Within r2SCAN+rVV10 with HSE06 band edges, Pt(001) on baddeleyite-type ZrO2(001) is found to have an n-SBH of 1.94 eV.

single-layer MoSi2N4 in contact with Os(10-10) was studied in r2SCAN+rVV10 with HSE06 band edges (remark: this method failed a lab check: a barrier's change between two contacts, against spectra), where its n-SBH equals 0.515 eV and its p-SBH equals 1.86 eV.

Im-3m V(110) on P-4m2 AlInAs2(100) [zincblende (110)] was studied in r2SCAN+rVV10 with HSE06 band edges (remark: this method failed a lab check: a barrier's change between two metals on one substrate), where its n-SBH equals 0.264 eV and its p-SBH equals 1.13 eV.

Within r2SCAN+rVV10 with HSE06 band edges, Sb2S3(100) covered by Nb3Pt(100) (remark: this method failed a lab check: a barrier's change between two metals on one substrate) is found to have an n-SBH of 0.621 eV and a p-SBH of 1.16 eV.

Within r2SCAN+rVV10 with HSE06 band edges, Ca2SnO4(010) covered by Cu(111) (remark: this method failed a lab check: a barrier's change between two metals on one substrate) is found to have an n-SBH of 1.77 eV and a p-SBH of 2.71 eV.

the Ti5Si3/In2AsP(001) metal-semiconductor junction was studied in r2SCAN with HSE06 band edges (remark: this method failed a lab check: a barrier's change between two contacts on one III–V crystal; this method failed a lab check: a barrier's change between two nitrides or other such compounds on Si or Ge), where its n-SBH equals 0.0596 eV and its p-SBH equals 0.691 eV.

Pm-3m CoAl(111) on P63mc CdS(10-10), fit 2 was studied in r2SCAN+rVV10 with HSE06 band edges (remark: this method failed a lab check: a barrier's change between two metals on one substrate), where its n-SBH equals 0.0788 eV and its p-SBH equals 2.11 eV.

C2/m CuAl(11-2) on Imma Zn2SnO4(100) [spinel (110)] was studied in r2SCAN+rVV10 with HSE06 band edges (remark: this method failed a lab check: a barrier's change between two metals on one substrate), where its n-SBH equals -0.00763 eV and its p-SBH equals 2.82 eV.

P-6m2 WC(11-20) on P-3m1 Ag2BaS2(0001), fit 2 was studied in r2SCAN+rVV10 with HSE06 band edges (remark: this method failed a lab check: a barrier's change between two metals on one substrate), where its n-SBH equals 0.0730 eV and its p-SBH equals 1.91 eV.

ZrMo2O8(20-1) covered by Au(111) was studied in r2SCAN+rVV10 with HSE06 band edges (remark: this method failed a lab check: a barrier's change between two metals on one substrate), where its n-SBH equals 0.501 eV and its p-SBH equals 3.83 eV.

Within r2SCAN+rVV10 with HSE06 band edges, single-layer PdSe2 in contact with MoSi2(110) (remark: the sheet didn't stay whole; this method failed a lab check: a barrier's change between two contacts, against spectra) is found to have an n-SBH of 0.784 eV and a p-SBH of 1.46 eV.

rhombohedral Al2O3(0001) covered by Fe3Al(111) was studied in r2SCAN+rVV10 with HSE06 band edges (remark: this method failed a lab check: a barrier's change between two metals on one substrate), where its n-SBH equals 3.38 eV and its p-SBH equals 4.81 eV.

triclinic HfZrO4(001) [baddeleyite (001)] covered by Nb5Si3(100) was studied in r2SCAN+rVV10 with HSE06 band edges (remark: this method failed a lab check: a barrier's change between two metals on one substrate), where its n-SBH equals 0.808 eV and its p-SBH equals 4.56 eV.

P63/mmc Hf(0001) on P63/mmc LiO(0001) was studied in r2SCAN+rVV10 with HSE06 band edges (remark: this method failed a lab check: a barrier's change between two metals on one substrate), where its n-SBH equals 3.31 eV and its p-SBH equals 1.05 eV.

Within r2SCAN+rVV10 with HSE06 band edges, TlF(100) covered by LaBi(100) (remark: this method failed a lab check: a barrier's change between two metals on one substrate) is found to have an n-SBH of 0.626 eV and a p-SBH of 2.87 eV.

NaHoS2(0001) covered by Ta2Se(001) was studied in r2SCAN+rVV10 with HSE06 band edges (remark: this method failed a lab check: a barrier's change between two metals on one substrate; 4f levels left out), where its n-SBH equals 2.59 eV and its p-SBH equals 0.524 eV.

Zn(0001) on baddeleyite-type ZrO2(−111) was studied in r2SCAN+rVV10 with HSE06 band edges, where its n-SBH equals 1.28 eV.

Within r2SCAN+rVV10 with HSE06 band edges, P63/mmc Ti3Al(0001) on P41212 SiO2(101) (remark: this method failed a lab check: a barrier's change between two metals on one substrate) is found to have an n-SBH of 2.10 eV and a p-SBH of 5.46 eV.

Within r2SCAN+rVV10 with HSE06 band edges, Rh(001) on tetragonal zirconia-type HfO2(001) is found to have an n-SBH of 2.34 eV.

Within r2SCAN+rVV10 with HSE06 band edges, Bi2Se3O10(100) covered by NbPd3(001) (remark: this method failed a lab check: a barrier's change between two metals on one substrate) is found to have an n-SBH of 1.66 eV and a p-SBH of 3.03 eV.

Within r2SCAN+rVV10 with HSE06 band edges, Im-3m Mo(110) on P212121 BaSiO3(001) (remark: this method failed a lab check: a barrier's change between two metals on one substrate) is found to have an n-SBH of 2.01 eV and a p-SBH of 4.45 eV.

YScO3(001) covered by Al(100), coincidence cell 4 was studied in r2SCAN+rVV10 with HSE06 band edges (remark: this method failed a lab check: a barrier's change between two metals on one substrate), where its n-SBH equals 2.03 eV and its p-SBH equals 4.27 eV.

Fm-3m Pb(100) on I-42d AgAlSe2(101) was studied in r2SCAN+rVV10 with HSE06 band edges (remark: this method failed a lab check: a barrier's change between two metals on one substrate), where its n-SBH equals 0.964 eV and its p-SBH equals 1.35 eV.

Within r2SCAN+rVV10 with HSE06 band edges, monolayer PtTe2 on Cr(110) (remark: the sheet didn't stay whole; this method failed a lab check: a barrier's change between two contacts, against spectra) is found to have an n-SBH of 1.04 eV and a p-SBH of -0.391 eV.